Computed values

PBEsol predicts that K3AlF6 [I4/mmm] has a volume of 17 Å³/atom.
PET-OMAD-S (machine-learned potential) predicts that Al2Se3S2 [Cm, #8] (cell parameters taken from Ga2Se3S2) has a bulk modulus of 26 GPa.
HSEsol predicts that Nb4AlGeC2 [P-6m2, #187] has a lowest optical phonon at the zone centre (negative if imaginary) of 97.21 cm⁻¹.
evGW0@PBEsol predicts that C14H4S12 [P-1, #2] has a calculated band gap of 2.7 eV.